| Crystal | Space group | Case | Method | Electron affinity [eV] |
|---|---|---|---|---|
| (100) ordered Ga₀.₂Al₀.₈As₀.₈Sb₀.₂ surface | I-4m2 | t_film = 8.2 Å | DFT-PBEsol | 4.28 |
| CsHSe | - | (100) film, about 10 Å thick (on the ordered crystal's own axes), with Rb for the outermost Cs | DFT-HSE06 | 1.36 |